| compound | symmetry | functional | remark | maximum zone-center phonon frequency (no LO-TO splitting) [cm^-1] |
|---|---|---|---|---|
| orthorhombic Cr2ZrSbO8 | Cmmm | r2SCAN+U | has imaginary modes; without LO-TO splitting | 783 |
| orthorhombic CuCo3Sn2S8 | Imm2 | r²SCAN | without LO-TO splitting | 398 |